DFT results

| compound | symmetry | case | theory | remark | energy relative to the diamond cubic phase [meV per atom] |
|---|---|---|---|---|---|
| R8 Sn | #148 | - | PET-MAD-S 1.6 (machine-learned potential) | - | 93.83 |
| 4H diamond (C) | P63/mmc | - | MS2 | doubtful: it includes the strain energy of another functional's geometry | 10.71 |
| Si | #139 | started as Immm | RPBE | doubtful: it includes the strain energy of another functional's geometry | 610.2 |